DFT results

crystal & symmetry & method & result & experimental value \\
\hline
Ni5In2Si6O20 & P-1 & r2SCAN+U & density 4.94 g/cm³; energy above competing phases 51 meV/atom & - \\
rhombohedral PbMgO₃ & R3̄, no. 148 & r2SCAN & density 7.61 g/cm³; energy above competing phases 20 meV/atom; cohesive energy 4.38 eV/atom & - \\
tetragonal RbKCa₂P₂ & P4/nmm, no. 129 & r2SCAN+rVV10 & density 2.34 g/cm³; cohesive energy 3.18 eV/atom & - \\
orthorhombic CoPS & Pca2₁, no. 29 & r2SCAN+rVV10 & density 5.18 g/cm³; energy above competing phases -104 meV/atom; cohesive energy 4.52 eV/atom & CoPS (pyrite-type derivative): density 5.08 g/cm³ (298 K, tetragonal, X-ray density) \\
trigonal Rb₃NiPd₂F₉ & P3̄m1, no. 164 & r2SCAN+U & density 5.14 g/cm³ & - \\
black P & - & PBE & density 2.41 g/cm³; energy above competing phases 36 meV/atom; cohesive energy 3.48 eV/atom & density 2.69 g/cm³ (orthorhombic black), cohesive energy 3.43 eV per atom (black phosphorus) \\
hexagonal KLaO₂ & P6₃/mmc, no. 194 & r2SCAN+rVV10 & density 4.74 g/cm³; energy above competing phases 10 meV/atom; cohesive energy 5.61 eV/atom & KLaO2 (α-NaFeO2 type, R-3m): density 4.68 g/cm³ (powder, directly measured, not X-ray density) \\
Cr3Si-type Nb₃Si & - & PBE & density 7.63 g/cm³; energy above competing phases 88 meV/atom; cohesive energy 6.75 eV/atom; states at Fermi level 1.45 per eV per atom & Nb3Si (Ni3P type): density 7.3 g/cm³ \\